DFT results

Q: What does PBEsol give for Al₆P₅As in #21?
A: The formation energy from the elements is -0.55 eV/atom.

Task: estimate the PBEsol+D3(BJ) result for K2InH5 in P4/mmm.
Answer: formation energy from the elements -0.10 eV/atom